| Compound | Space group | Case | Functional | Calculated band gap [eV] | lab value |
|---|---|---|---|---|---|
| V₂W₅ | C2/m | (001) facet, 20.6 Å thick film | HISS | 0.0 | - |
| TiNbNi | Ima2 | (010) facet, 6.1 Å thick film | r2SCAN+rVV10 | 0.0 | - |
| SrSiAs₂ | - | (110)-oriented film, ~10 Å thick, indexed on the ordered crystal's axes, outermost As replaced by Bi | hybrid DFT (HSE06) | 1.4 | - |
| NbNiAs | Pnma | - | SG4 | 0.0 | - |
| ZnRe2O8 | P-3m1 | sheet, 1 layer | rev-vdW-DF2 | 4.0 | - |
| In₃Ga₃S₂Te₄ | Cm | 2D slab, layer count 2 | MS-PBEl | 1.4 | - |
| L12 zirconium trialuminide | Pm3̄m | - | r2SCAN+rVV10 | 0.0 | ZrAl3 (tetragonal, I4/mmm): band gap 0 eV (a metal, no gap) |
| Ni₆Ga₈Al | R3̄ | (0001) facet, 9.7 Å thick film | hybrid DFT (HSE06) | 0.0 | - |
| Bi₃SbSe₂Te₄ | Pm | - | TM | 0.3 | - |
| barium stannate | R3̄ | - | DFT (LDA) | 2.8 | BaSnO3 (perovskite, Pm-3m): band gap 3.1 eV |
| HgIn₂PbCl₄ | C2/m | (010) facet, 10.8 Å thick film | sX-LDA | 2.0 | - |
| WRh5 | Amm2 | (010) surface, 5.4 Å film | hybrid DFT (HSE06) | 0.0 | - |
| ZrTiSi | - | (001)-oriented film, ~7 Å thick, indexed on the ordered crystal's axes, outermost Zr replaced by Nb | hybrid DFT (HSE06) | 0.0 | - |
| Zn₂GeSiAs₄ | I4̄ | - | hybrid DFT (HSE06) | 1.5 | - |
| In3P2As | P63mc | - | hybrid DFT (HSE06) | 1.1 | - |
| Ba4Rh2AuZn | P-6m2 | - | hybrid DFT (HSE06) | 0.0 | - |